Na5CuN2 in I4/mmm, at 2 GPa / DFT-PBEsol / mean atomic volume: 22 Å³/atom
RuRhPtAl in F-43m / DFT-PBEsol / average DOS within approximately ±0.2 eV of the Fermi level: 1.433 states/eV per atom / average Fermi velocity: 2.127 10⁵ m/s
tetragonal ScNi₂Si₃ in I4/mmm, tetragonal, uniaxial strain ε = +1% along [100] / DFT-r2SCAN / mean atomic volume: 14 Å³/atom
monoclinic La₅YAs₆ in C2/m, monoclinic / SevenNet-0 (machine-learned potential) (remark: without LO-TO splitting) / highest optical phonon frequency at Γ: 158 cm⁻¹
TaSe5 in Cmcm, +1% biaxial strain in the (100) plane / HSEsol / average DOS within approximately ±0.4 eV of the Fermi level: 0.261 states/eV per atom
tetragonal Tl₂ZnF₄ in I4/mmm, tetragonal, under biaxial strain of +1% in the (001) plane / DFT-r2SCAN / median photon energy of the optical transitions: 7.795 eV / total energy per atom referenced to zero strain: 0.618 meV/atom / average of the two in-plane principal stresses (tension taken as positive): 0.806 GPa
Hf2C in P-3m1, on the lattice of Ta2C / SCAN / average DOS within approximately ±0.2 eV of the Fermi level: 0.502 states/eV per atom / average Fermi velocity: 3.808 10⁵ m/s
hexagonal CaAs in P6̄2m, hexagonal, uniaxial strain ε = -0.5% along [0001] / DFT-HSE06 / calculated lowest direct band-gap energy E_dir: 1.566 eV
tetragonal Fe₇Al in I4/mmm, tetragonal, under biaxial strain of +2.4% in the (001) plane / DFT (LDA) / mean atomic volume: 11 Å³/atom
33R-SiC, under biaxial strain of +2.4% in the (101̄0) plane / DFT-r2SCAN / harmonic average of the effective mass of holes over crystal directions: 0.620 m_e / total energy per atom referenced to zero strain: 20.31 meV/atom / average of the two in-plane principal stresses (tension taken as positive): 12.71 GPa; vs experiment: unstrained SiC (4H, P63mc): hole mass 1 m_e (300 K)
trigonal TiTa₃Co₈ in P3m1, trigonal / PET-OMat-S (machine-learned potential) (remark: without LO-TO splitting) / highest optical phonon frequency at Γ: 360 cm⁻¹
tetragonal Sc₅Pt₄Sn in P4/mmm, tetragonal / MS-B86bl / average DOS within approximately ±0.2 eV of the Fermi level: 0.562 states/eV per atom
tetragonal PtNi₄ in I4/m, tetragonal / DFT-PBEsol / total magnetic moment per atom: 0.6 μ_B/atom
tetragonal Ti₅Zn₂Al in I4/mmm, tetragonal / DFT-HSE06 / bulk elastic modulus: 117 GPa
Ta2FeIr2NiZn2 in P-4m2 / PET-OMat-S (machine-learned potential) / G_H: 61.34 GPa / Young's modulus (Voigt–Reuss–Hill average): 168.1 GPa / elastic stiffness constant C11: 270.7 GPa / elastic stiffness constant C12: 153.9 GPa / elastic stiffness constant C13: 216.2 GPa / elastic stiffness constant C33: 259.1 GPa
rhombohedral CuPdSn₆ in R3̄, rhombohedral, same cell size and shape as CuAuSn₆ / DFT-PBEsol / mean distance to the closest neighbouring atom: 2.669 Å / average distance from the Pd site to its 6 nearest neighbors: 2.693 Å
monoclinic BaBiO₃ in C2/m, monoclinic, pressure: 3 GPa / DFT-r2SCAN / calculated lowest direct band-gap energy E_dir: 1.306 eV
rhombohedral Sc₂S₂Se in R3̄m, rhombohedral / HSE06+D3(BJ) / calculated lowest direct band-gap energy E_dir: 3.220 eV
cubic Hf₂CrMn in Fm3̄m, cubic / DFT-r2SCAN / mean atomic volume: 17 Å³/atom
K2AcBiS4 in P2/m, on the lattice of K2AcBiSe4 / DFT-r2SCAN / m_e*: 0.39 m_e
Hf5Ru3 in P4/mmm / TPSS (remark: doubtful: it includes the strain energy of another functional's geometry) / formation energy: -0.6 eV/atom
monoclinic SrFeAl₂ in P2₁/m, monoclinic / PET-OMat-S (machine-learned potential) / mean atomic volume: 21 Å³/atom
orthorhombic CoPtGeSi in Pmc2₁, orthorhombic / PET-OMat-S (machine-learned potential) (remark: without LO-TO splitting) / highest optical phonon frequency at Γ: 362 cm⁻¹
orthorhombic TaW₂C in Cmmm, orthorhombic / vdW-DF-C09 / average DOS within approximately ±0.2 eV of the Fermi level: 0.627 states/eV per atom / average Fermi velocity: 3.561 10⁵ m/s